DFT results

According to DFT-r2SCAN, Cd_Si at a Lomer edge dislocation in cubic Si [Fd-3m] (Burgers vector 1/2⟨110⟩, line along ⟨110⟩, glide plane (001), core structure: 5/7 ring, one defect per 15.4 Å of line) (remark: this method missed its lab check; the crystal between the cell's cores is strongly sheared) has a binding energy to the dislocation (positive if they attract, charge -1) of 1.77 eV and a binding energy to the dislocation (positive if they attract, charge -2) of 1.91 eV.